{"compound": "ZrNiPt2", "space_group": "P4/mmm, tetragonal", "method": "r2SCAN", "DOS at the Fermi level [per eV per atom]": 0.18}
{"compound": "Fr5H3Br2", "space_group": "C2/m", "method": "r2SCAN with spin–orbit coupling", "valence-band spin-splitting energy [meV]": 0.00, "spin-splitting parameter α of the valence band [eV Å]": 0.00, "conduction-band spin splitting [meV]": 0.00, "linear spin-splitting coefficient of the conduction band [eV Å]": 0.00}
{"compound": "BeSeO3·H2O", "space_group": "P2_12_12_1, orthorhombic", "method": "r2SCAN", "effective hole mass parallel to b [m_0]": 2.8, "hole effective mass along the a axis [m_0]": 8.7, "hole effective mass along c [m_0]": 10}
{"compound": "Nb2Cr3Si", "space_group": "P6_3/mmc, hexagonal", "method": "r2SCAN", "V_zz at the Nb nucleus [×10²¹ V/m²]": -3.07, "η of the EFG at Nb": 0.00, "Nb quadrupolar coupling magnitude [MHz]": 23.8, "frequency of the uppermost Nb NQR line [MHz]": 3.96, "V_zz at the Cr nucleus [×10²¹ V/m²]": 4.82, "η of the EFG at Cr": 0.84}
{"compound": "HfTa2Nb3", "space_group": "P4/mmm, tetragonal", "method": "r2SCAN", "unscreened Drude plasma energy [eV]": 6.54, "minimum unscreened plasma energy over polarizations [eV]": 4.83, "lowest plasmon excitation energy [eV]": 13.47, "localised surface plasmon Q factor (−ε_1/ε_2) for 633 nm light": 0.60, "solar-weighted absorptance of an optically thick sample [%]": 31, "fraction of daylight transmitted by a 10-nm-thick film [%]": 35}
{"compound": "C6H5FN2O2", "space_group": "P2_1/c, monoclinic", "method": "HSE06", "calculated min. direct gap [eV]": 3.53, "calculated electronic band gap E_g with SOC included [eV]": 3.53}
{"compound": "CaPt2GaGe", "space_group": "P4/nmm, tetragonal", "method": "r2SCAN", "absorption cross section per unit volume of a small sphere in water from 400 to 700 nm [μm²/μm³]": 30, "absorption cross section per unit volume of a small sphere in water from 700 to 1350 nm [μm²/μm³]": 5.6}
{"compound": "YPd5Al7", "space_group": "Imm2, orthorhombic", "method": "r2SCAN", "plasma frequency [eV]": 3.10, "root-mean-square Fermi velocity [×10⁵ m/s]": 4.34, "ρλ [×10⁻¹⁶ Ω m²]": 25.0, "ħω_p,min [eV]": 2.37, "ħω_p (max) [eV]": 3.99, "electrical resistivity times electron mean free path (ρ·λ) for transport along the best axis [×10⁻¹⁶ Ω m²]": 17.5}
{"compound": "Sr3GaN3", "space_group": "P6_3/m, hexagonal", "method": "r2SCAN", "electron effective mass [m_0]": 0.24}
{"compound": "(NH4)2S", "space_group": "Fm-3m, cubic", "method": "r2SCAN+rVV10", "density of states effective mass for electrons [m_0]": 0.40, "effective density of states in the conduction band at 300 K [cm^-3]": 6.4e+18, "energy separation between the two lowest conduction bands [eV]": 3.79, "hole effective mass [m_0]": 3.9, "m_dh* [m_0]": 16, "effective density of states for holes at T = 300 K [cm^-3]": 1.5e+21}
{"compound": "V5GeB2", "space_group": "I4/mcm", "method": "r2SCAN", "intensity reflection coefficient at 450 nm [%]": 49, "intensity reflection coefficient at 550 nm [%]": 49, "intensity reflection coefficient at 633 nm [%]": 54, "intensity reflection coefficient at 650 nm [%]": 56}
{"compound": "PbPdF4", "space_group": "I4/mcm, tetragonal", "method": "r2SCAN shifted to the HSE06 gap", "direct-transition absorption onset at α = 1 × 10⁴ cm⁻¹ [eV]": 3.60, "calculated E_onset − E_g [eV]": 0.56, "direct-transition absorption onset at α = 10 × 10⁴ cm⁻¹ [eV]": 4.11, "direct contribution to the absorption coefficient at 589 nm [per μm]": 0.00, "η_max of an ideal 0.5 μm thick solar cell (direct transitions only) [%]": 0.9}
{"compound": "VPdCu", "space_group": "P4/nmm, tetragonal", "method": "r2SCAN", "worst-axis ρ_0λ [×10⁻¹⁶ Ω m²]": 15.0, "current spin polarization [%]": 9}
{"compound": "RhNb3Te6", "space_group": "P6_322, hexagonal", "method": "r2SCAN", "real dielectric function ε_1(633 nm)": 8.1, "optical dielectric constant (imaginary part, 633 nm)": 12}
{"compound": "PuP2S6", "space_group": "P42/m", "method": "r2SCAN+rVV10", "effective mass of conduction electrons within the a–b plane [m_0]": 14}
{"compound": "TiVAs2", "space_group": "P-3m1, trigonal", "method": "r2SCAN", "plasma frequency [eV]": 2.28, "root-mean-square Fermi velocity [×10⁵ m/s]": 2.51, "ρλ [×10⁻¹⁶ Ω m²]": 25.0, "ħω_p,min [eV]": 2.07, "ħω_p (max) [eV]": 2.38, "electrical resistivity times electron mean free path (ρ·λ) for transport along the best axis [×10⁻¹⁶ Ω m²]": 23.0}
{"compound": "BiSc6S3", "space_group": "P21/m", "method": "r2SCAN", "Fermi-level DOS projected onto Bi 6s orbitals (per eV per Bi atom)": 0.015, "Fermi-level DOS projected onto Bi 6p orbitals (per eV per Bi atom)": 0.23, "Fermi-level DOS projected onto Sc 3d orbitals (per eV per Sc atom)": 0.74, "Fermi-level DOS projected onto S 3p orbitals (per eV per S atom)": 0.039}
{"compound": "CaInSn4", "space_group": "Cmmm, orthorhombic", "method": "r2SCAN", "N(E_F) including spin-orbit coupling [per eV per atom]": 0.49}
{"compound": "Au6In2Si", "space_group": "R-3m, rhombohedral", "method": "r2SCAN", "remark": "metallic, and in good metals electrons carry most of the heat", "B/G ratio": 4.80, "longitudinal speed of sound [km s⁻¹]": 3.20, "shear wave velocity [km s⁻¹]": 1.29, "Debye sound velocity v_D [km s⁻¹]": 1.46, "Debye temperature θ_D [K]": 162, "theoretical minimum κ_L [W/mK]": 0.45}
{"compound": "Au2Be", "space_group": "I4/mmm, tetragonal", "method": "r2SCAN", "imaginary part of the interband dielectric function at 3 eV": 5.3, "imaginary part of the interband dielectric function at 5 eV": 6.2}
{"compound": "Tl3Pr2TbS6", "space_group": "C2/m", "method": "r2SCAN+rVV10", "electron effective mass along a [m_0]": 0.65, "b-axis electron effective mass [m_0]": 0.76, "effective electron mass along c* [m_0]": 5.8}
{"compound": "NbVCo2", "space_group": "P4/mmm", "method": "r2SCAN", "C11 [GPa]": 287, "C12 [GPa]": 142, "C13 [GPa]": 159, "C33 [GPa]": 300, "C44 [GPa]": 101, "C66 [GPa]": 97.7}
{"compound": "CeGeOSe2", "space_group": "P2_1/m, monoclinic", "method": "r2SCAN", "worst-axis ρ_0λ [×10⁻¹⁶ Ω m²]": 59.8, "current spin polarization [%]": -40}
{"compound": "EuCuGa2", "space_group": "Cmcm, orthorhombic", "method": "r2SCAN", "per-atom electron population of the occupied Eu(5d) states": 1.7, "occupied Eu 5d band centre relative to E_F [eV]": -2.70, "per-atom electron population of the occupied Eu(4f) states": 6.8, "occupied Eu 4f band centre relative to E_F [eV]": -0.35, "per-atom electron population of the occupied Cu(3d) states": 9.7, "occupied Cu 3d band centre relative to E_F [eV]": -3.56}
{"compound": "SrTi2F11", "space_group": "P-1, triclinic", "method": "r2SCAN", "C24 [GPa]": -13.6, "C25 [GPa]": 5.7, "C26 [GPa]": -4.4, "C34 [GPa]": -7.8, "C35 [GPa]": 2.6, "C36 [GPa]": 4.5}
{"compound": "Li2RaSiS4", "space_group": "I-42m", "method": "HSE06", "calculated min. direct gap [eV]": 3.83, "calculated electronic band gap E_g with SOC included [eV]": 3.83, "calculated direct gap E_g,dir with spin-orbit coupling included [eV]": 3.83}
{"compound": "plutonium(V) fluoride", "space_group": "I4/m, tetragonal", "method": "HSE06", "calculated min. direct gap [eV]": 3.68}
{"compound": "NbRhB3", "space_group": "Cmcm, orthorhombic", "method": "r2SCAN", "bulk modulus K [GPa]": 304}
{"compound": "MgAu2F8", "space_group": "P2_1/c, monoclinic", "method": "r2SCAN shifted to the HSE06 gap", "n_b(589 nm)": 1.52, "n (λ = 589 nm, E at 51° to a)": 1.72, "index of refraction at 589 nm for light polarized 32° from the c-axis": 1.78}
{"compound": "C15H11BrN2O", "space_group": "P-1", "method": "HSE06", "calculated E_gap [eV]": 3.73}
{"compound": "K2Rh2SnO6", "space_group": "C2/m, monoclinic", "method": "r2SCAN shifted to the HSE06 gap", "refractive index extrapolated to infinite wavelength": 2.06, "high-frequency dielectric constant ε_∞": 4.24, "real refractive index (589 nm)": 2.12, "long-wavelength birefringence": 0.260, "optical anisotropy Δn (589 nm)": 0.300, "Abbe no.": 22}
{"compound": "BaCuZnAl", "space_group": "R3m, rhombohedral", "method": "r2SCAN", "G [GPa]": 22.2, "elastic modulus (E) [GPa]": 57.9, "ν": 0.30, "mass per unit volume [g cm⁻³]": 5.07, "bulk modulus [GPa]": 47.9, "universal anisotropic index": 4.1}